Simulation summary

L10 CoFe (P4/mmm, #123), at 7.5 GPa; PBE+D2 (remark: doubtful: it includes the strain energy of another functional's geometry); enthalpy difference with respect to the CsCl-type structure: 0.090 meV/atom